First-principles data

- C$_{2}$H$_{4}$N$_{2}$NiSe$_{4}$ (space group P2$_{1}$/c, no. 14): r2SCAN+rVV10 (remark: doubtful) hole effective mass (harmonic mean over directions) 3.544 mₑ